First-principles data

transition-state theory on r²SCAN+rVV10 gives a single In atom adsorbed at the B step edge (triangular microfacet) of Au(111) (remark: this method missed its lab check on barriers; only a scale, as the barrier is under 3 kT) a rate constant k(25 °C) per path for terrace hops of 6.6e+10 s⁻¹, a rate constant k(100 °C) per path for terrace hops of 1.2e+11 s⁻¹, a rate constant k(250 °C) per path for terrace hops of 2.2e+11 s⁻¹ and a rate constant k(400 °C) per path for terrace hops of 3.2e+11 s⁻¹.
transition-state theory on r²SCAN+rVV10 predicts that an isolated Ta adatom at the A step of stepped Cu(111) (square microfacet) (remark: this method missed its lab check on barriers; the adatom is metastable, as it's lower once it enters or rearranges the surface; functionals disagree on its spin; only a scale, as the barrier is under 3 kT) has a rate constant k(100 °C) per path for terrace hops of 1.4e+11 s⁻¹, a rate constant k(250 °C) per path for terrace hops of 2.8e+11 s⁻¹ and a rate constant k(400 °C) per path for terrace hops of 4.1e+11 s⁻¹.